When Pr on Na's site in Na2Te2O5 (space group C2/c) (site 8f at 0.17 0.01 0.71, in the growth that favours it most) is calculated with r2SCAN with HSE06 band edges (remark: further charges may be stable), the formation energy in the +2 charge state with the Fermi level at the valence band maximum is -2.20 eV, the formation energy in the +1 charge state with the Fermi level at the valence band maximum is 0.54 eV and the formation energy in the 0 charge state with the Fermi level at the valence band maximum is 2.91 eV.